Computed values

According to r2SCAN+rVV10, amorphous HfO2 with 6.7 OH per nm², after adsorbing 3.3 HF per nm² (1.20 nm² cell) (remark: a rebuilt layer, which a real surface needn't reach; from a provisional projection; one patch of a glass that a learned potential made) has a mean ICOHP per H–O bond, added H with 1 O neighbours of -9.24 eV and a mean H-O bond order (ICOBI) for added H bonded to 1 O of 0.75.

According to r2SCAN+rVV10, HCl/hydroxylated In2O3(111) (bixbyite, 3.4 HCl per nm² adsorbed on a surface with 3.4 bridging OH per nm²) (1.78 nm² cell) (remark: a rebuilt layer, which a real surface needn't reach; from a provisional projection) has a mean ICOHP per H–O bond, added H with 1 O neighbours of -9.02 eV and a mean H-O bond order (ICOBI) for added H bonded to 1 O of 0.76.

At the r2SCAN+rVV10 level, rearranged clean β-Ga2O3(010) + 10.2 adsorbed HBr per nm² (1.37 nm² cell) (remark: a rebuilt layer, which a real surface needn't reach; from a provisional projection) shows a mean ICOHP per H–O bond, added H with 1 O neighbours of -8.92 eV and a mean H-O bond order (ICOBI) for added H bonded to 1 O of 0.72.